{"compound": "tantalum silicide (TaSi₂)", "space_group": "P6₂22", "system": "vacancy-assisted Os migration, Ta-site substitutional–vacancy pair, vacancy also on the Ta site", "method": "DFT-r2SCAN", "remark": "not checked against measurements", "vacancy–solute binding energy, positive for attraction [eV]": 0.45}
{"compound": "an antiparallel bilayer of MgCl2 on PtS2 in AbC BaC stacking", "system": "sites lettered from the bottom, anions in capitals, strained to a common lattice", "method": "DFT (LDA)", "remark": "not checked against measurements", "VBM relative to the vacuum level above [eV]": -6.331, "CBM energy referenced to the top-surface vacuum level [eV]": -4.605}